{"compound": "am-InGaZnO4", "system": "O atom (bonded to 1 In, 1 Ga and 1 Zn; 3.08 Å from the defect) at an O vacancy (charge 0; the missing O was bonded to 1 In, 1 Ga and 1 Zn; nearest metals Ga at 1.7 Å, Zn at 1.8 Å, In at 2.4 Å, Zn at 3.2 Å and In at 3.4 Å)", "method": "LAK on r2SCAN geometries", "remark": "such values missed their lab check; a learned potential made the glass", "¹⁷O C_Q [MHz]": 3.13}
{"compound": "a-InGaZnO (In:Ga:Zn = 1:3:2)", "system": "O atom (bonded to 1 In, 1 Ga and 2 Zn; 3.32 Å from the defect) at interstitial H (charge +1; as a hydroxyl; nearest metals Zn at 2.2 Å, Zn at 2.4 Å, Ga at 2.4 Å, Zn at 2.5 Å and Zn at 2.5 Å)", "method": "LAK on r2SCAN geometries", "remark": "such values missed their lab check; a learned potential made the glass", "¹⁷O C_Q [MHz]": -3.04}
{"compound": "a-InGaZnO (In:Ga:Zn = 2:1:1)", "system": "O atom (bonded to 1 In, 2 Ga and 1 Zn at 1.88 to 2.28 Å), no defects, quench #3", "method": "r2SCAN with semicore states", "remark": "such values missed their lab check; a learned potential made the glass", "¹⁷O C_Q [MHz]": 2.79}
{"compound": "amorphous In-Ga-Zn oxide (In:Ga:Zn = 1:3:6)", "system": "O atom (bonded to 1 In, 1 Ga and 1 Zn; 2.88 Å from the defect) at an O vacancy (charge +2; the missing O was bonded to 1 Ga and 3 Zn; nearest metals Zn at 2.2 Å, Ga at 2.5 Å, Zn at 2.6 Å, Zn at 2.7 Å and Zn at 3.4 Å)", "method": "r²SCAN", "remark": "such values missed their lab check; a learned potential made the glass", "¹⁷O C_Q [MHz]": 5.79, "asymmetry parameter of the nuclear quadrupole interaction": 0.75}
{"compound": "amorphous Ga-Zn oxide (Ga:Zn = 5:1)", "system": "O atom (bonded to 3 Ga at 1.81 to 1.90 Å), defect-free, quenched sample 1", "method": "HSE06 on r2SCAN geometries", "remark": "such values missed their lab check; a learned potential made the glass", "¹⁷O C_Q [MHz]": 5.74}
{"compound": "amorphous In-Ga mixed oxide with a molar In-to-Ga ratio of 1:1", "system": "O atom (bonded to 1 In and 3 Ga; 3.04 Å from the defect) at an O vacancy (charge 0; the missing O was bonded to 1 In and 2 Ga; nearest metals Ga at 1.7 Å, Ga at 1.7 Å, In at 2.5 Å, In at 2.9 Å and Ga at 3.2 Å)", "method": "r²SCAN", "remark": "such values missed their lab check; a learned potential made the glass", "¹⁷O C_Q [MHz]": 3.82, "asymmetry parameter of the nuclear quadrupole interaction": 0.70}
{"compound": "amorphous In-Zn mixed oxide with a molar In-to-Zn ratio of 1:1", "system": "O atom (bonded to 3 In and 1 Zn; 2.46 Å from the defect) at an O vacancy holding two H (charge 0; as two H on metals; the missing O was bonded to 3 In and 1 Zn; nearest metals Zn at 1.9 Å, In at 2.1 Å, In at 2.2 Å, In at 2.7 Å and Zn at 3.2 Å)", "method": "LAK on r2SCAN geometries", "remark": "such values missed their lab check; a learned potential made the glass", "¹⁷O C_Q [MHz]": 1.27}
{"compound": "a-InGaZnO (In:Ga:Zn = 2:1:2)", "system": "O atom (bonded to 2 In and 1 Ga; to 2 In, 1 Ga and 1 Zn without the defect; 2.99 Å from the defect) at an O vacancy (charge +2; the missing O was bonded to 3 In; nearest metals In at 2.5 Å, In at 2.5 Å, In at 2.5 Å, In at 3.3 Å and Zn at 3.4 Å)", "method": "HSE06 on r2SCAN geometries", "remark": "such values missed their lab check; a learned potential made the glass; includes a lasting rearrangement of the glass", "¹⁷O C_Q [MHz]": 4.61}
{"compound": "am-Ga2O3", "system": "O atom (bonded to 3 Ga; 3.86 Å from the defect) at an O vacancy holding two H (charge +2; as one H on metal and a hydroxyl; the missing O was bonded to 3 Ga; nearest metals Ga at 1.8 Å, Ga at 1.9 Å, Ga at 2.2 Å, Ga at 2.8 Å and Ga at 2.9 Å)", "method": "LAK on r2SCAN geometries", "remark": "such values missed their lab check; a learned potential made the glass", "¹⁷O C_Q [MHz]": 4.44}
{"compound": "amorphous In-Ga mixed oxide with a molar In-to-Ga ratio of 3:1", "system": "O atom (bonded to 3 In at 2.02 to 2.21 Å), no defects, quench #1", "method": "r²SCAN", "remark": "such values missed their lab check; a learned potential made the glass", "¹⁷O C_Q [MHz]": 5.10, "asymmetry parameter of the nuclear quadrupole interaction": 0.39}
{"compound": "a-InGaZnO (In:Ga:Zn = 2:2:1)", "system": "O atom (bonded to 2 Ga and 1 Zn; 3.31 Å from the defect) at interstitial H (charge -1; as a hydroxyl; nearest metals In at 2.5 Å, Zn at 2.5 Å, In at 2.9 Å, Zn at 3.0 Å and In at 3.2 Å)", "method": "LAK on r2SCAN geometries", "remark": "such values missed their lab check; a learned potential made the glass; metals trap two of the electrons, and in HSE06 such forms are almost never as stable as charge +1; includes a lasting rearrangement of the glass", "¹⁷O C_Q [MHz]": 4.99}
{"compound": "amorphous In-Zn mixed oxide with a molar In-to-Zn ratio of 1:3", "system": "O atom (bonded to 1 In and 3 Zn; to 1 In and 4 Zn without the defect; 2.48 Å from the defect) at an O vacancy holding one H (charge +1; as H on metal; the missing O was bonded to 2 In and 2 Zn; nearest metals Zn at 1.8 Å, In at 2.2 Å, In at 2.4 Å, Zn at 2.6 Å and Zn at 3.0 Å)", "method": "LAK on r2SCAN geometries", "remark": "such values missed their lab check; a learned potential made the glass; the sign means little, as η is near 1", "¹⁷O C_Q [MHz]": 1.08}